| Crystal | Symmetry | System | measured | Functional | Absorption edge at α = 10 μm⁻¹ [eV] | Reflectance at 589 nm [%] | Real part of the complex refractive index at 589 nm | Extinction coefficient at 589 nm | Real part of the complex refractive index at 193 nm | Extinction coefficient at 193 nm |
|---|---|---|---|---|---|---|---|---|---|---|
| Rb2Na2Au2SbP | Pm | - | - | r2SCAN | 1.696 | 33.31 | 3.491 | 0.876 | 1.109 | 1.308 |
| tetragonal BeZnSi2As4 | I-42m, #121 | - | - | r2SCAN | 2.329 | 32.66 | 3.634 | 0.330 | 1.610 | 2.767 |
| trigonal SiC | P3m1, #156 | - | SiC (phase not stated): refractive index = 2.654 | r2SCAN | 5.092 | 20.35 | 2.644 | 0.000 | 3.896 | 1.176 |
| orthorhombic Hg3CdS2Se2 | Cmm2, #35 | on the lattice of Hg3ZnS2Se2 | - | r2SCAN | 1.934 | 26.61 | 3.013 | 0.564 | 2.027 | 1.554 |